Simulation summary

sinoite (disilicon dinitride oxide), C(N), 1 out of 16; PBE; lattice parameter a: 8.973 angstrom; length of lattice vector b: 5.571 angstrom; unit-cell edge length c: 4.925 angstrom; average of the 3 shortest interatomic distances from the doping site: 1.817 angstrom; ΔV/V (per-atom volumes): 1.088 %
SnPbSi4C3Ge3 in Cm; r2SCAN (remark: doubtful: it includes the strain energy of another functional's geometry); energy of mixing ΔE_mix (reference states: Sn2Si4C3Ge3 and Pb2Si4C3Ge3, both in space group Cm): 105.8 meV atom⁻¹